Simulation summary

LAK gives a Cd-for-Tl substitution (CdTl) in ZrTl₂F₆ in No. 164 (on 1 of 6 sublattice sites) (remark: doubtful: it includes the strain energy of another functional's geometry) a ΔE_sub of 1.57 eV.

MS1 gives a Ge-for-Bi substitution (GeBi) (8-fold site) in Bi₃Hf₂Cu in No. 115 (on 1 of 12 sublattice sites) (remark: doubtful: it includes the strain energy of another functional's geometry) a ΔE_sub of -0.02 eV.

r2SCAN gives a Zr-for-La substitution (ZrLa) in OsLaRb₂O₆ in No. 225 (on 1 of 4 sublattice sites) a ΔE_sub of 0.16 eV.

HSE06 gives a Bi-for-In substitution (BiIn) in InPd₃ in No. 221 (on 1 of 8 sublattice sites) (remark: doubtful: it includes the strain energy of another functional's geometry) a ΔE_sub of 0.37 eV.

PBEsol predicts that Bi substituting for Sn in SnSi3Ge4 in Fmm2 (1 in 4) has a ΔE_sub of 0.94 eV.

PBEsol gives an In-for-Zn substitution (InZn) (site 5 of 6) in Zn₆Cd₂S₅Te₃ in No. 156 (on 1 of 18 sublattice sites) a ΔE_sub of 1.52 eV.

r2SCAN+SOC gives a Sn-for-Al substitution (SnAl) in Al₂CuRh in No. 225 (on 1 of 16 sublattice sites) a ΔE_sub of 1.71 eV.

r2SCAN gives a Ta-for-vanadium substitution (Ta_V) (site 2 of 3) in GaMn₆V₅ in No. 12 (on 1 of 10 sublattice sites) (remark: doubtful) a ΔE_sub of 0.85 eV.

HSE06 gives a P-for-O substitution (PO) (3-fold site) in orthorhombic silver aluminum oxide (on 1 of 16 sublattice sites) a ΔE_sub of 4.98 eV.

PBEsol gives Mn substituting for Sc in B2 ScRu in Pm-3m (1 in 16) a ΔE_sub of 1.23 eV.

PBEsol predicts that a Ni-for-Zn substitution (NiZn) (site 1 of 3) in Zn₃La₂Mg₃ in No. 160 (on 1 of 12 sublattice sites) (remark: doubtful) has a ΔE_sub of 0.36 eV.

PET-OMat-S (machine-learned potential) predicts that a Cu-for-Pt substitution (Cu_Pt) in Pt₂VTa₅ in No. 115 (on 1 of 8 sublattice sites) has a ΔE_sub of 2.22 eV.

r2SCAN+SOC gives a Pb-for-Hf substitution (PbHf) (3-fold site) in Hf₃Sc₂N₄ in No. 164 (on 1 of 12 sublattice sites) (remark: doubtful: it includes the strain energy of another functional's geometry) a ΔE_sub of 3.25 eV.

PBEsol predicts that a Ni-for-Ir substitution (NiIr) in IrBaO₅ in No. 2 (on 1 of 4 sublattice sites) has a ΔE_sub of 3.83 eV.

SevenNet-0 (machine-learned potential) predicts that a Mg-for-Ca substitution (MgCa) in Al₉LaCa₂ in No. 166 (on 1 of 8 sublattice sites) has a ΔE_sub of 0.99 eV.

SCAN+rVV10 gives a Zr-for-Nb substitution (Zr_Nb) in VNbO₅ in No. 62 (on 1 of 4 sublattice sites) (remark: doubtful: it includes the strain energy of another functional's geometry) a ΔE_sub of 0.36 eV.

PBEsol gives a Ba-for-K substitution (BaK) (10-fold site) in PdK₃H₅ in No. 127 (on 1 of 12 sublattice sites) a ΔE_sub of -0.31 eV.

PET-OMat-S (machine-learned potential) predicts that an Er-for-Y substitution (ErY) in BiY₂O₂ in No. 139 (on 1 of 10 sublattice sites) has a ΔE_sub of -0.03 eV.

r2SCAN predicts that a Ni-for-Cr substitution (Ni_Cr) (site 1 of 2) in Cr₂VScO₆ in No. 146 (on 1 of 8 sublattice sites) (remark: doubtful) has a ΔE_sub of 2.65 eV.

r2SCAN+rVV10 predicts that a Co-for-Si substitution (CoSi) in SnSiGe₂ in No. 38 (on 1 of 8 sublattice sites) has a ΔE_sub of 1.55 eV.

r2SCAN-L predicts that a Fe-for-Co substitution (FeCo) in CoLa₂MgC in No. 123 (on 1 of 6 sublattice sites) (remark: doubtful: it includes the strain energy of another functional's geometry) has a ΔE_sub of 0.26 eV.

r2SCAN predicts that an As-for-Nb substitution (AsNb) in WC-type niobium mononitride (on 1 of 18 sublattice sites) has a ΔE_sub of 5.40 eV.

r2SCAN+D3(BJ)-ATM+SOC gives a Zr-for-Y substitution (ZrY) in Os₄YLa in No. 216 (on 1 of 4 sublattice sites) a ΔE_sub of 0.22 eV.

OFR2 predicts that a Mo-for-Fe substitution (MoFe) in Al₅FeSc in No. 123 (on 1 of 4 sublattice sites) has a ΔE_sub of 1.59 eV.

r2SCAN+D3(BJ)+SOC gives K substituting for Rb in Cs3RbBr4 in I4/mmm (1 in 5) a ΔE_sub of 0.11 eV.

HSE06 gives Cd substituting for Al in Mo5RuAgAl in Pmm2 (1 in 4) a ΔE_sub of 2.45 eV.

MACE-MPA-0+D3(BJ) (machine-learned potential) predicts that a C-for-N substitution (CN) in AlBNP in No. 26 (on 1 of 8 sublattice sites) has a ΔE_sub of 2.23 eV.

r2SCAN predicts that a Bi-for-Sn substitution (BiSn) in SnMg₇ in No. 139 (on 1 of 9 sublattice sites) has a ΔE_sub of 0.14 eV.

r2SCAN gives Br substituting for Se (site 2 of 2) in Zn8S5Se3 in Pmm2 (1 in 6) a ΔE_sub of 1.95 eV.

PET-OMat-S (machine-learned potential) gives Na substituting for Sn in Au5Sn in R32 (1 in 4) a ΔE_sub of -0.46 eV.

PET-OMat-S (machine-learned potential) predicts that a Bi-for-Sb substitution (BiSb) in copper(I) hexafluoroantimonate in No. 225 (on 1 of 4 sublattice sites) has a ΔE_sub of -0.24 eV.

r2SCAN predicts that Au substituting for Mn in HMnNiO3 in Cmc21 (1 in 4) has a ΔE_sub of 5.07 eV.